Simulation summary

Li2MgGe3 in No. 63, wavelength: 633, thickness: 10 / r2SCAN / smallest principal plasma frequency ħω_p 3.62 eV / second-largest principal plasma energy ħω_p as a fraction of the largest 0.95 / R(633 nm) 30 % / −ε1/ε2 at 633 nm 0.00 / CIELAB lightness 65 / red–green coordinate a* -3
ordered TlHg0.5Cd0.5O2 in No. 123 / r2SCAN / smallest principal plasma frequency ħω_p 4.17 eV / second-largest principal plasma energy ħω_p as a fraction of the largest 0.76 / total solar absorptance of a smooth, flat surface 56 % / luminous transmittance in daylight (10 nm film) 85 % / −ε1/ε2 at 633 nm 0.00 / R(633 nm) 18 %